Calculated properties

- (10-10) facet of β-Si3N4, bare before replacement of 2 N by 3 O at 3.0 nm⁻², recoil ejection of SiO from the surface, collective outward surface-normal recoil of 20.83 eV on SiO with its co-shared ligands, 1 Si-N, 2 Si-O and 1 O-Si substrate bonds, Si 1.04 Å below the highest atom, 1.32 nm² cell, 0 K, one trajectory: r2SCAN molecular dynamics pull-back force on SiO at 5.82 fs 13.87 eV/Å, pull-back force on SiO at 12.78 fs 11.81 eV/Å, pull-back force on SiO at 20.83 fs 6.03 eV/Å, pull-back force on SiO at 32.38 fs 3.86 eV/Å, pull-back force on SiO at 46.4 fs 1.57 eV/Å, pull-back force on SiO at 63.45 fs 1.17 eV/Å